hexagonal Ge3NbSr in P63/mmc | r²SCAN | Fermi-level DOS projected onto Sr 4d orbitals (per eV per Sr atom) 0.10 | Fermi-level DOS projected onto Nb 4d orbitals (per eV per Nb atom) 0.62 | Fermi-level DOS projected onto Ge 4s orbitals (per eV per Ge atom) 0.020 | Fermi-level DOS projected onto Ge 4p orbitals (per eV per Ge atom) 0.17
tetragonal LaSbSn2 in P4/mmm | r2SCAN+rVV10 | Fermi-level DOS projected onto La 5d orbitals (per eV per La atom) 0.45 | Fermi-level DOS projected onto La 4f orbitals (per eV per La atom) 0.22 | Fermi-level DOS projected onto Sn 5s orbitals (per eV per Sn atom) 0.068 | Fermi-level DOS projected onto Sn 5p orbitals (per eV per Sn atom) 0.51 | Fermi-level DOS projected onto Sb 5s orbitals (per eV per Sb atom) 0.064 | Fermi-level DOS projected onto Sb 5p orbitals (per eV per Sb atom) 0.38
tetragonal Co2PdPtSi2 in P4mm | r²SCAN | Fermi-level DOS projected onto Co 3d orbitals (per eV per Co atom) 1.35 | Fermi-level DOS projected onto Pd 4d orbitals (per eV per Pd atom) 0.26 | Fermi-level DOS projected onto Pt 5d orbitals (per eV per Pt atom) 0.29 | Fermi-level DOS projected onto Si 3p orbitals (per eV per Si atom) 0.14
Co10SnB3 in Fm-3m | r²SCAN | Fermi-level DOS projected onto Co 3d orbitals (per eV per Co atom) 1.21 | Fermi-level DOS projected onto Sn 5s orbitals (per eV per Sn atom) 0.050 | Fermi-level DOS projected onto Sn 5p orbitals (per eV per Sn atom) 0.19 | Fermi-level DOS projected onto B 2p orbitals (per eV per B atom) 0.15
EuAu2Si2 in I4/mmm | r²SCAN | Fermi-level DOS projected onto Eu 5d orbitals (per eV per Eu atom) 0.38 | Fermi-level DOS projected onto Eu 4f orbitals (per eV per Eu atom) 0.98 | Fermi-level DOS projected onto Au 5d orbitals (per eV per Au atom) 0.095 | Fermi-level DOS projected onto Si 3p orbitals (per eV per Si atom) 0.27
Sc3ZrSn in P21/m | r²SCAN | Fermi-level DOS projected onto Sc 3d orbitals (per eV per Sc atom) 0.67 | Fermi-level DOS projected onto Zr 4d orbitals (per eV per Zr atom) 0.81 | Fermi-level DOS projected onto Sn 5s orbitals (per eV per Sn atom) 0.013 | Fermi-level DOS projected onto Sn 5p orbitals (per eV per Sn atom) 0.14
orthorhombic Ir2O7Sr2 in Imma | r²SCAN | Fermi-level DOS projected onto Sr 4d orbitals (per eV per Sr atom) 0.034 | Fermi-level DOS projected onto Ir 5d orbitals (per eV per Ir atom) 1.14 | Fermi-level DOS projected onto O 2p orbitals (per eV per O atom) 0.27
trigonal AuInSb in P3m1 | r2SCAN+rVV10 | Fermi-level DOS projected onto Au 5d orbitals (per eV per Au atom) 0.11 | Fermi-level DOS projected onto In 5s orbitals (per eV per In atom) 0.11 | Fermi-level DOS projected onto In 5p orbitals (per eV per In atom) 0.34 | Fermi-level DOS projected onto Sb 5s orbitals (per eV per Sb atom) 0.037 | Fermi-level DOS projected onto Sb 5p orbitals (per eV per Sb atom) 0.78
orthorhombic Al3CoCu2Hf2Zr in Amm2 | r²SCAN | Fermi-level DOS projected onto Hf 5d orbitals (per eV per Hf atom) 0.96 | Fermi-level DOS projected onto Zr 4d orbitals (per eV per Zr atom) 0.93 | Fermi-level DOS projected onto Co 3d orbitals (per eV per Co atom) 0.90 | Fermi-level DOS projected onto Cu 3d orbitals (per eV per Cu atom) 0.18 | Fermi-level DOS projected onto Al 3p orbitals (per eV per Al atom) 0.36
tetragonal GaPd5Sb in P4/mmm | r²SCAN | Fermi-level DOS projected onto Pd 4d orbitals (per eV per Pd atom) 0.087 | Fermi-level DOS projected onto Ga 4s orbitals (per eV per Ga atom) 0.028 | Fermi-level DOS projected onto Ga 4p orbitals (per eV per Ga atom) 0.18 | Fermi-level DOS projected onto Sb 5s orbitals (per eV per Sb atom) 0.020 | Fermi-level DOS projected onto Sb 5p orbitals (per eV per Sb atom) 0.26
orthorhombic Ni6Sc5Zr in Cmmm | r²SCAN | Fermi-level DOS projected onto Sc 3d orbitals (per eV per Sc atom) 0.53 | Fermi-level DOS projected onto Zr 4d orbitals (per eV per Zr atom) 0.81 | Fermi-level DOS projected onto Ni 3d orbitals (per eV per Ni atom) 0.47
cubic Co4ScZn in F-43m | r²SCAN | Fermi-level DOS projected onto Sc 3d orbitals (per eV per Sc atom) 0.53 | Fermi-level DOS projected onto Co 3d orbitals (per eV per Co atom) 1.13 | Fermi-level DOS projected onto Zn 3d orbitals (per eV per Zn atom) 0.012
orthorhombic PtY2 in Pnma | r²SCAN | Fermi-level DOS projected onto Y 4d orbitals (per eV per Y atom) 1.02 | Fermi-level DOS projected onto Pt 5d orbitals (per eV per Pt atom) 0.14
Tl4Sn5Sb8Se24 in C2/m | r2SCAN+rVV10 | Fermi-level DOS projected onto Se 4p orbitals (per eV per Se atom) 0.10
La2Pt4CuGa3 in P-4m2 | r²SCAN | Fermi-level DOS projected onto La 5d orbitals (per eV per La atom) 0.61 | Fermi-level DOS projected onto La 4f orbitals (per eV per La atom) 0.087 | Fermi-level DOS projected onto Pt 5d orbitals (per eV per Pt atom) 0.26 | Fermi-level DOS projected onto Cu 3d orbitals (per eV per Cu atom) 0.10 | Fermi-level DOS projected onto Ga 4s orbitals (per eV per Ga atom) 0.054 | Fermi-level DOS projected onto Ga 4p orbitals (per eV per Ga atom) 0.43
hexagonal Cu6GeS8Ta in P63mc | r²SCAN | Fermi-level DOS projected onto Cu 3d orbitals (per eV per Cu atom) 0.53 | Fermi-level DOS projected onto Ge 4s orbitals (per eV per Ge atom) 0.004 | Fermi-level DOS projected onto Ge 4p orbitals (per eV per Ge atom) 0.032 | Fermi-level DOS projected onto Ta 5d orbitals (per eV per Ta atom) 0.14 | Fermi-level DOS projected onto S 3p orbitals (per eV per S atom) 0.40
Y2In3Sn3 in Pmmm | r²SCAN | Fermi-level DOS projected onto Y 4d orbitals (per eV per Y atom) 0.47 | Fermi-level DOS projected onto In 5s orbitals (per eV per In atom) 0.12 | Fermi-level DOS projected onto In 5p orbitals (per eV per In atom) 0.29 | Fermi-level DOS projected onto Sn 5s orbitals (per eV per Sn atom) 0.078 | Fermi-level DOS projected onto Sn 5p orbitals (per eV per Sn atom) 0.30
tetragonal InPdSc2 in P4/mmm | r²SCAN | Fermi-level DOS projected onto Sc 3d orbitals (per eV per Sc atom) 0.69 | Fermi-level DOS projected onto Pd 4d orbitals (per eV per Pd atom) 0.22 | Fermi-level DOS projected onto In 5s orbitals (per eV per In atom) 0.034 | Fermi-level DOS projected onto In 5p orbitals (per eV per In atom) 0.32
Ba2Pd2Au in Immm | r²SCAN | Fermi-level DOS projected onto Ba 5d orbitals (per eV per Ba atom) 0.55 | Fermi-level DOS projected onto Pd 4d orbitals (per eV per Pd atom) 0.14 | Fermi-level DOS projected onto Au 5d orbitals (per eV per Au atom) 0.055
orthorhombic Nb6RhTi in Cmmm | r²SCAN | Fermi-level DOS projected onto Ti 3d orbitals (per eV per Ti atom) 1.55 | Fermi-level DOS projected onto Nb 4d orbitals (per eV per Nb atom) 0.87 | Fermi-level DOS projected onto Rh 4d orbitals (per eV per Rh atom) 0.42
Th3Ir2Ge4 in C2/m | r²SCAN | Fermi-level DOS projected onto Th 6d orbitals (per eV per Th atom) 0.40 | Fermi-level DOS projected onto Th 5f orbitals (per eV per Th atom) 0.13 | Fermi-level DOS projected onto Ir 5d orbitals (per eV per Ir atom) 0.24 | Fermi-level DOS projected onto Ge 4s orbitals (per eV per Ge atom) 0.013 | Fermi-level DOS projected onto Ge 4p orbitals (per eV per Ge atom) 0.15
Y5ScRh6 in Cmmm | r²SCAN | Fermi-level DOS projected onto Y 4d orbitals (per eV per Y atom) 0.27 | Fermi-level DOS projected onto Sc 3d orbitals (per eV per Sc atom) 0.29 | Fermi-level DOS projected onto Rh 4d orbitals (per eV per Rh atom) 0.38
orthorhombic Ni2PdY2 in Immm | r²SCAN | Fermi-level DOS projected onto Y 4d orbitals (per eV per Y atom) 0.83 | Fermi-level DOS projected onto Ni 3d orbitals (per eV per Ni atom) 0.66 | Fermi-level DOS projected onto Pd 4d orbitals (per eV per Pd atom) 0.25
ScAu3 in I4/mmm | r²SCAN | Fermi-level DOS projected onto Sc 3d orbitals (per eV per Sc atom) 0.74 | Fermi-level DOS projected onto Au 5d orbitals (per eV per Au atom) 0.076
hexagonal CeInIr in P-62m | r²SCAN | Fermi-level DOS projected onto Ce 5d orbitals (per eV per Ce atom) 0.69 | Fermi-level DOS projected onto Ce 4f orbitals (per eV per Ce atom) 2.02 | Fermi-level DOS projected onto Ir 5d orbitals (per eV per Ir atom) 0.27 | Fermi-level DOS projected onto In 5s orbitals (per eV per In atom) 0.030 | Fermi-level DOS projected onto In 5p orbitals (per eV per In atom) 0.53
hexagonal AsC3Zr4 in P63/mmc | r²SCAN | Fermi-level DOS projected onto Zr 4d orbitals (per eV per Zr atom) 0.33 | Fermi-level DOS projected onto C 2p orbitals (per eV per C atom) 0.078 | Fermi-level DOS projected onto As 4s orbitals (per eV per As atom) 0.008 | Fermi-level DOS projected onto As 4p orbitals (per eV per As atom) 0.25
tetragonal B2RhW2 in P4/mbm | r²SCAN | Fermi-level DOS projected onto W 5d orbitals (per eV per W atom) 0.56 | Fermi-level DOS projected onto Rh 4d orbitals (per eV per Rh atom) 0.39 | Fermi-level DOS projected onto B 2p orbitals (per eV per B atom) 0.041
monoclinic MoZn13 in C2/m | r²SCAN | Fermi-level DOS projected onto Mo 4d orbitals (per eV per Mo atom) 0.81 | Fermi-level DOS projected onto Zn 3d orbitals (per eV per Zn atom) 0.006
Ca2AgAu2Zn in Ibam | r²SCAN | Fermi-level DOS projected onto Ca 3d orbitals (per eV per Ca atom) 0.52 | Fermi-level DOS projected onto Ag 4d orbitals (per eV per Ag atom) 0.041 | Fermi-level DOS projected onto Au 5d orbitals (per eV per Au atom) 0.053 | Fermi-level DOS projected onto Zn 3d orbitals (per eV per Zn atom) 0.005
orthorhombic Mn3Ni2Y in Cmmm | r²SCAN | Fermi-level DOS projected onto Y 4d orbitals (per eV per Y atom) 0.74 | Fermi-level DOS projected onto Mn 3d orbitals (per eV per Mn atom) 0.48 | Fermi-level DOS projected onto Ni 3d orbitals (per eV per Ni atom) 0.30
KUS2 in R-3m | r2SCAN+rVV10 | Fermi-level DOS projected onto U 6d orbitals (per eV per U atom) 0.084 | Fermi-level DOS projected onto U 5f orbitals (per eV per U atom) 0.29 | Fermi-level DOS projected onto S 3p orbitals (per eV per S atom) 0.027
tetragonal BiInMg6 in P4/mmm | r²SCAN | Fermi-level DOS projected onto In 5s orbitals (per eV per In atom) 0.048 | Fermi-level DOS projected onto In 5p orbitals (per eV per In atom) 0.71 | Fermi-level DOS projected onto Bi 6s orbitals (per eV per Bi atom) 0.026 | Fermi-level DOS projected onto Bi 6p orbitals (per eV per Bi atom) 0.37